Computed values

Task: estimate the r2SCAN result for the (001) surface of Ac2NPo (space group P4/nmm).
Answer: E_vac − EF 1.74 eV

Task: estimate the r2SCAN result for the (112) surface of Mg5Mo6O15 (space group I-4m2).
Answer: E_vac − EF 4.33 eV

Q: What does r2SCAN give for HfZr2Ni2(110) (space group Pnnm) (spin-unpolarized)?
A: The E_vac − EF is 3.37 eV.

Task: estimate the r2SCAN result for the (110) surface of Mg2CoGa2 (space group I4/mmm).
Answer: E_vac − EF 3.76 eV

Q: What does r2SCAN+rVV10 give for epsilon-Cu3Sn(121) (space group Pmmn)?
A: The E_vac − EF is 4.68 eV.

Q: What does r2SCAN give for the (001) surface of YAu3 (space group Cmcm)?
A: The E_vac − EF is 4.51 eV.

Q: What does r2SCAN give for ScNi4Ge2(211) (space group P42/mnm) (spin-unpolarized)?
A: The E_vac − EF is 4.51 eV.

Q: What does r2SCAN give for the (11-20) surface of Hf5Si3B (space group P63/mcm)?
A: The E_vac − EF is 4.38 eV.

Task: estimate the r2SCAN result for CoCu2In3(010) (space group Cmmm).
Answer: E_vac − EF 4.33 eV

Q: What does PBEsol give for Ni2Sn(11-24) (space group P63/mmc) (spin-unpolarized)?
A: The E_vac − EF is 4.51 eV.

Q: What does r2SCAN give for the (102) surface of MgNi2Si2 (space group I4/mmm) (no spin)?
A: The E_vac − EF is 4.31 eV.

Task: estimate the r2SCAN result for ScCoRhGa(210) (space group F-43m).
Answer: E_vac − EF 3.81 eV

Task: estimate the r2SCAN result for Rh5Si4(201) (space group P21/m).
Answer: E_vac − EF 5.00 eV

Q: What does r2SCAN+rVV10 give for VTc2As(210) (space group Fm-3m)?
A: The E_vac − EF is 4.53 eV.

Q: What does r2SCAN give for Sc2HfN3(150) (space group Immm)?
A: The E_vac − EF is 1.77 eV.

Q: What does r2SCAN give for the (310) surface of AlIr2O6 (space group Pbcn)?
A: The E_vac − EF is 6.25 eV.

Q: What does r2SCAN+rVV10 give for VMnP(013) (space group Pnma)?
A: The E_vac − EF is 4.21 eV.

Q: What does r2SCAN give for NbPt(111) (space group Pmma)?
A: The E_vac − EF is 4.44 eV.

Q: What does PBEsol give for CaRh2Zn3(11-21) (space group P6/mmm)?
A: The E_vac − EF is 3.99 eV.

Q: What does r2SCAN give for TiAl2Ge(116) (space group I4/mmm)?
A: The E_vac − EF is 4.22 eV.

Q: What does r2SCAN give for TaWSi4(10-12) (space group P6422)?
A: The E_vac − EF is 4.60 eV.

Q: What does r2SCAN give for VNiB3(010) (space group Cmcm)?
A: The E_vac − EF is 5.13 eV.

Q: What does r2SCAN give for BaMgIr(001) (space group P4/nmm)?
A: The E_vac − EF is 2.00 eV.

In experiments on NiSi2 (Fm-3m), the work function is 5.03 eV.
Q: What does r2SCAN give for fluorite-type NiSi2(331) (spin-unpolarized)?
A: The E_vac − EF is 4.80 eV.

Task: estimate the r2SCAN result for the (211) surface of PtIn2 (space group Fm-3m).
Answer: E_vac − EF 4.24 eV

Task: estimate the r2SCAN result for the (110) surface of ReAlGe (space group I4mm).
Answer: E_vac − EF 4.36 eV

Q: What does r2SCAN give for Sc3GeS2(010) (space group Immm)?
A: The E_vac − EF is 3.25 eV.

Q: What does r2SCAN give for Pt5Si3(100) (space group Pbam)?
A: The E_vac − EF is 4.94 eV.

Q: What does r2SCAN give for Ti4Os5Ge(100) (space group P4/m)?
A: The E_vac − EF is 4.51 eV.

Task: estimate the r2SCAN+rVV10 result for CaHf3N4(01-18) (space group R-3m).
Answer: E_vac − EF 1.89 eV

In the lab, Zr (hcp, P63/mmc) shows a work function of 4.1 eV (298.15 K).
Task: estimate the r2SCAN result for hexagonal close-packed Zr(20-23).
Answer: E_vac − EF 3.56 eV

Task: estimate the r2SCAN result for Sr4HfIr2TaO12(-112) (space group P-1).
Answer: E_vac − EF 4.42 eV